Calculated properties

an antiparallel bilayer of WS2 on MoS2 in AbA CbC stacking, sites lettered from the bottom, anions in capitals, strained to a common lattice, in an applied vertical field D/ε0, positive upward, atoms held fixed by r2SCAN+rVV10 (remark: not checked against measurements) -> energy relative to AbA BaB stacking at -2 V/nm 16.25 meV per unit cell, energy relative to AbA BaB stacking at -1 V/nm 16.26 meV per unit cell, energy relative to AbA BaB stacking at -0.4 V/nm 16.26 meV per unit cell, energy relative to AbA BaB stacking at 0 V/nm 16.26 meV per unit cell, energy relative to AbA BaB stacking at 0.4 V/nm 16.27 meV per unit cell, energy relative to AbA BaB stacking at 1 V/nm 16.27 meV per unit cell